According to rev-vdW-DF2, an ordered monolayer of the carboxylic acid C5H10O2 (R-COOH → RCOO* + H*, R = butyl, H* on a surface anion) on clean β-Ga$_{2}$O$_{3}$(010) (surface density 1.46 molecules per nm², 1 in each cell) (remark: this kind of calculation missed its lab check; such tilts were far too large) has an off-normal tilt of the molecular chains of 99 °.
At the rev-vdW-DF2 level, an ordered monolayer of the sulfonic acid C8H18O3S (R-SO3H → RSO3* + H*, R = octyl, H* on a surface anion) on uncoated MgO(100) substrate (surface density 3.79 molecules per nm², 1 in each cell) (remark: this kind of calculation missed its lab check; such tilts were far too large) shows an off-normal tilt of the molecular chains of 50 °.